First-principles data

* zinc telluride (ZnTe) in P6_422, No. 181: r2SCAN+rVV10 elastic stiffness constant C11 94.7 GPa, elastic stiffness constant C12 32.3 GPa, elastic stiffness constant C13 40.4 GPa, elastic stiffness constant C33 101 GPa, elastic stiffness constant C44 33.4 GPa
* Ni2Pt3Zn4 in C2/m, No. 12: r2SCAN elastic stiffness constant C46 -3.8 GPa